HgBiO2 [P4mm], at a pressure of 4 GPa | PET-MAD-S 1.6 (machine-learned potential) | volume per atom 16.6 Å³/atom
InGa3Se4 [P3m1] | PBE+D3(BJ) | volume per atom 25.7 Å³/atom
Y2FeAlO6 [Fm-3m], at a pressure of 10 GPa | PBE+U | calculated band gap 1.78 eV
Heusler VFe2Si, cell parameters taken from MnFe2Si | DFT (PBEsol) (remark: doubtful) | Voigt–Reuss–Hill shear modulus 77.96 GPa | VRH Young's modulus 215.0 GPa | C11 337.0 GPa | Hill-averaged Poisson ratio 0.379